| Crystal | Symmetry | System | Theory | Remark | Result |
|---|---|---|---|---|---|
| excess fluorine atom in a-W₂C | - | single cell, lowest-energy site, W neighbors at 2.22, 2.22, 2.31 and 2.49 Å | DFT-r2SCAN | a most stable site has a host atom moved to another place, and a lower one may have been missed; a learned potential made the glass | atoms-in-molecules (AIM) net charge on the F atom -0.79 e; approximate partial volume of F 5.7 Å^3; largest single-atom displacement in the host matrix (species: W) 1.54 Å |
| fluorinated m-HfO₂(001) with 7.6 bridging F/nm² | - | F atom (bonded to Hf of the surface; F-surface Hf 1.90 Å) of reacted NF3 (split into NO (with O from the slab, with no bond to the surface) and 3 × F (on Hf)), at a coverage of 0.95/nm² | PBEsol ΔSCF on r²SCAN+rVV10 geometries | not checked against measurements; one of several forms of this termination; the surface is metastable, as it has a lower form; other products may be lower | chemical shift ΔEb of the fluorine 1s binding energy relative to fluorine bonded to nitrogen in NF₃ vapour -5.02 eV |
| Si(100)-(2×1), with one H on each dimer atom | - | one impact of a neutral 15 eV Ar atom, incident along the normal, on a line that passes 1.92 Å from Si 1.2 Å below the top and 0.14 Å from Si 2.5 Å below the top, slab at 0 K, depths below the host's highest atom, negative above it | r²SCAN molecular dynamics | one trajectory, not a mean | potential energy change ΔV at 48.3 fs along the trajectory 9.20 eV; potential energy change ΔV at 63.7 fs along the trajectory 9.17 eV; potential energy change ΔV at 147.3 fs along the trajectory 12.24 eV; potential energy change ΔV at 272.7 fs along the trajectory 10.60 eV; potential energy change ΔV at 389.3 fs along the trajectory 8.53 eV; potential energy change ΔV at 457.5 fs along the trajectory 6.02 eV |
| a-In–Ga–Zn–O with cation ratio In:Ga:Zn = 2:1:2 | - | O atom (bonded to 2 In and 1 Ga at 1.84 to 2.18 Å), defect-free quenched configuration #5 | r²SCAN with semicore states | such values missed their lab check; a learned potential made the glass | oxygen-17 quadrupolar coupling C_Q 4.87 MHz |
| MgO | Fm-3m | vanadium (V, which isn't a vacancy) on Mg's site, charge 0, spin 3/2, about Oh symmetry | r²SCAN on HSE06 geometries | - | total magnesium spin population 0.04 electrons; total oxygen spin population 0.30 electrons; total vanadium spin population 2.65 electrons |
| bare TiN(100) | - | C atom (in C2H6N; bonded to 3 H and N; one of 2 alike) of the adsorbed product of the step Sn(NMe2)4 → Sn(NMe2)3* + NMe2*, coverage 0.86 per nm² | RPBE ΔSCF on r²SCAN+rVV10 geometries | not checked against measurements; the product may have lower forms; the hole is probably overscreened in this small cell | Fermi-referenced carbon 1s binding energy plus the adsorbate-free surface's work function, minus the 1s binding energy of carbon bonded to 3 H and N in gaseous Sn(NMe2)4 -2.16 eV |
| a-SiO₂ with OH coverage of 4.1 nm⁻² | - | Br atom (in Br2Sn; bonded to Sn; one of 2 alike) of the adsorbed product of the step O-H* + O-SnBr3* → (O)2SnBr2* + HBr (earlier: SnBr4 binds at O-H and loses Br as HBr), at a coverage of 0.69/nm² | r²SCAN ΔSCF on r²SCAN+rVV10 geometries | not checked against measurements; one small patch, and a learned potential made the glass; the surface is metastable, as it has a lower form; the product may have lower forms | chemical shift ΔEb of the bromine 3d5/2 binding energy relative to bromine bonded to tin in SnBr₄ vapour 0.00 eV; initial-state contribution to the bromine 3d5/2 chemical shift from bromine bonded to tin in SnBr₄ vapour 0.45 eV; final-state contribution to the Br 3d5/2 core-level shift relative to Br bonded to Sn in gas-phase SnBr₄ -0.45 eV |
| hexagonal La₂O₃ | - | Oᵢ-Si_La pair, charge +2, spin 1/2, about Cs symmetry, nucleus: O with 1 O at 1.32 Å and 5 La at 2.58 to 3.20 Å, 1.32 Å from the atom with the most spin | r²SCAN on HSE06 geometries | in a test radical the isotropic part was over 25% off the all-electron value | ¹⁷O hyperfine coupling (Axx + Ayy + Azz)/3 -47.6 MHz; anisotropic ¹⁷O hyperfine coupling constant b (A∥ = a + 2b) -61.2 MHz |
| amorphous Si2N2O with 1.7 NH2, 3.4 OH and 3.4 NH per nm² | - | etch step (*NH)2(*O)Si(OH) + HF(g) + NH3(g) → (*NH)2(*O)SiF + H2O(g) + NH3(g) (HF replacing OH, with NH3 as the proton's relay), at the Si that starts bonded to O at 1.62, O at 1.66, N at 1.70 and N at 1.73 Å, whose 1.62 Å bond breaks, 1.18 nm² cell | r²SCAN+rVV10 | this method missed its lab check on barriers; a higher saddle may lie on the way; its edge-sharing tetrahedra may be unusually reactive; one patch of a glass that a learned potential made; one site of one small amorphous model; the saddle covers only a later part of the step; the saddle covers only part of the step; the surface is metastable, as it has a lower form | backward activation energy Ea,b (adsorbed products as reference) 0.71 eV |
| Ni₂Si (nickel silicide) | Pnma | point defect Na_Si | DFT-r2SCAN | not checked against measurements | dissolution energy of Na with elemental bulk Na and Si as reference states 3.07 eV |
| β-Ga₂O₃ | C2/m | point defect K_Ga, defect with net charge -2 on a six-coordinate (octahedral) Ga site | DFT-r2SCAN | - | d(K–O) to the closest O atom 2.29 Å; k_stretch(K–O) for the nearest O 6.6 eV/Å²; 2nd to 3rd shortest K–O interatomic distance 2.38 Å; k_stretch(K–O) for the 2nd–3rd closest O atoms to K 5.0 eV/Å²; distance between K and its 4th closest O neighbour 2.43 Å; bond-stretching force constant k between K and its 4th closest O atom 3.8 eV/Å² |
| the reaction Cu(Me-amd)* → Cu* + Me-amd* on Al-terminated θ-CuAl2(001) precovered with 6.2 C2H5 per nm² | - | 1.46 nm² cell, Me-amd: N,N'-dimethylacetamidinate | RPBE//rev-vdW-DF2 | the layer has a lower arrangement that the search missed; the barrier may be far too high, as the path may not begin at the reactant's lowest pose; the saddle has no imaginary mode on a rigid slab; the surface itself rearranges | transition-state energy relative to the gas-phase reactant 0.62 eV |
| MgZnO₂ (Pmc21) with Ce replacing 12.5% of the Zn atoms, i.e. 2.6×10²¹ Ce atoms per cm³ | - | ordered alloy, neutral dopants in a periodic supercell, undoped r2SCAN lattice parameters, without SOC | HSE06 on r²SCAN geometries | not checked against measurements; unreliable, as the coarse k-mesh may polarize the carriers falsely | energy of the minority-spin valence band edge relative to the majority-spin edge 0.002 eV; exchange splitting of the conduction band minimum (minority minus majority spin) 0.026 eV |
| ordered In₀.₂₅Al₀.₇₅As | P4̄3m | point defect La_In, ordered structure, atoms exchanged with the bulk elements | rev-vdW-DF2 with HSE06 band edges | not checked against measurements | defect formation energy at mid-gap -0.06 eV; preferred defect charge q with the electron chemical potential at mid-gap 0.00 e |
| diamond (C) | - | point defect Nᵢ, μ_tot(q = 0) = 1 μB, μ_tot(q = -1) = 0 μB | DFT-HSE06 | - | trap level Et − Ev (−/0) 4.02 eV; trap depth Ec − Et (−/0) 1.27 eV |
| uncovered Ge(100)-p(2×2) with buckled surface dimers | - | reaction NH3 → NH2* + H* (dissociative adsorption), cell cross-section 1.28 nm² parallel to the surface | transition-state theory on r²SCAN+rVV10 | this method missed its lab check on barriers | log10 of the reaction rate per free site in s⁻¹ from the gas at 1 Torr and 300 °C 2.0; log10 of the reaction rate per free site in s⁻¹ from the gas at 1 Torr and 400 °C 2.0; log k (base 10, s⁻¹) referenced to the adsorbed state, T = 100 °C -2.4; log k (base 10, s⁻¹) referenced to the adsorbed state, T = 200 °C 0.6; log k (base 10, s⁻¹) referenced to the adsorbed state, T = 300 °C 2.6; log k (base 10, s⁻¹) referenced to the adsorbed state, T = 400 °C 4.0 |